Calculated properties

orthorhombic MgNiSn2 in Cmmm, (100) surface, 9.2 Å film by r²SCAN → mean nearest-neighbor separation 2.612 Å, film thickness t from the outermost nuclear positions 7.021 Å, minimum nearest-neighbour distance 2.590 Å
Ag2CdSiS4 in Pmn21, Sn substituting for Si, 1 in 4 by MACE-MPA-0 (machine-learned potential) → substitution energy E_sub 1.0 eV
monoclinic Pb2SeSn2Te3 in C2/m by r²SCAN+rVV10 → computed min. direct gap 0.421 eV
orthorhombic AgCNO in Cmcm, point defect Fe(Ag), 1 in 8 by r²SCAN+rVV10 → b-axis lattice constant 10.71 Å, c lattice constant 5.765 Å, ⟨d⟩ from the doped site to its 2 NNs 1.991 Å, lattice volume change on a per-atom basis -2.889 %
rhombohedral AgAu3Zn4 in R-3m by optPBE-vdW (remark: doubtful: it includes the strain energy of another functional's geometry) → ΔEf -0.2 eV/atom
Ti3Mo2Cu in P4/mmm, neutral Ti vacancy (next to 8 Mo and 6 Ti), 24-atom cell by r²SCAN → DOS within ~0.4 eV of EF 1.114 states/eV per atom
monoclinic La8P4SSe2 in C2/m by PET-OMat-S (machine-learned potential) → transverse sound velocity vt of the polycrystalline aggregate 2.469 km s⁻¹, elastic Debye temperature θD 266.2 K
monoclinic ordered AlP0.6As0.4 in C2, (100) surface, 13.2 Å film by HSE (remark: doubtful: it includes the strain energy of another functional's geometry) → surface formation energy 1.6 J/m2
MgTe in P42/mnm, (100) surface, 7.8 Å film by HSE → surface formation energy 0.1 J/m2
tetragonal Ga2MoNb2 in P4/mbm, (100) surface, 6.7 Å film by HISS → DOS within ~0.2 eV of EF 0.586 states/eV per atom
tetragonal Sn3Y5 in I4/mcm, (101) surface, 5.4 Å film by r²SCAN → mean nearest-neighbor separation 3.047 Å, film thickness t from the outermost nuclear positions 4.219 Å, minimum nearest-neighbour distance 2.952 Å
orthorhombic La3NiPt2Sn2Zn in Amm2, (010) surface, 12.9 Å film by vdW-DF2 → work function φ 3.2 eV
trigonal Ag2FrKTe2 in P-3m1, point defect Cl(Te), 1 in 8 by GGA-PBEsol → computed energy gap between occupied and unoccupied states 0.000 eV
tetragonal AgGaO4Zn2 in I-42m, (100) surface, 4.8 Å film by r²SCAN → electron affinity (EA) 5.4 eV
trigonal Al8LaSc3 in P3m1, neutral point defect La(Sc) (next to 12 Al, 3 La and 1 Sc), 36-atom cell by TASK → DOS within ~0.4 eV of EF 0.467 states/eV per atom
tetragonal InMg14Sn in P4/mmm, neutral point defect V(Mg) (site 3 of 5), 32-atom cell, from the pure elements by MACE-MPA-0 (machine-learned potential) → defect formation enthalpy ΔHf 0.5 eV
monoclinic As2Fe3P2RuY2 in C2 by HSE → volume per atom 15 A^3/atom
tetragonal Mg2NbPd3 in P4/mmm by GGA-PBEsol → ΔEf -0.6 eV/atom
tetragonal Ag4CuIn in P4/mmm by GGA-PBEsol → DOS within ~0.4 eV of EF 0.295 states/eV per atom
CrRh2 in Cmcm, (010) surface, 13.7 Å film by HSE → computed band gap Eg 0.0 eV
orthorhombic MoSeTe in Imm2 by HISS → computed min. direct gap 1.503 eV
tetragonal CrMo8 in I4/mmm by r²SCAN → volume per atom 15 A^3/atom
tetragonal Al5Co4Mn in P4/mmm by vdW-DF-C09 → net magnetization 0.2 Bohr magnetons per atom
hexagonal Co3Ge2Sr in P6/mmm, point defect Al(Ge), 1 in 12 by DFT-LDA (remark: doubtful: it includes the strain energy of another functional's geometry) → substitution energy E_sub 0.3 eV